First-principles data

- Si0.5Ge0.5(100)-(2×1), with one H on each dimer atom versus methylated amorphous SiO2 (a model of SiOCH), with 2.8 Si-CH3 and 1.4 OH per nm², initial uptake of tricarbonyl(2,3-dimethylbutadiene)ruthenium with no inhibitor, precursor at 10 Pa: transition-state theory on r2SCAN+rVV10 (no better than guessing on published processes) (remark: this method missed its lab check on sticking probabilities; first steps on ideal surfaces, not a film's selectivity; one patch of a glass that a learned potential made; the limits are for a further step that takes 1 s or no time; the slab may have a lower form; this approach missed its lab check on selectivity; uptake on H-terminated SiGe may be too low; uptake on SiOCH may be too low) log10[r_uptake(H-terminated SiGe)/r_uptake(SiOCH)] at 250 °C (lower bound) -2.8, log10[r_uptake(H-terminated SiGe)/r_uptake(SiOCH)] at 350 °C (lower bound) -2.3, upper limit of log10(uptake rate on H-terminated SiGe / uptake rate on SiOCH) at 250 °C -1.2, upper limit of log10(uptake rate on H-terminated SiGe / uptake rate on SiOCH) at 350 °C 0.4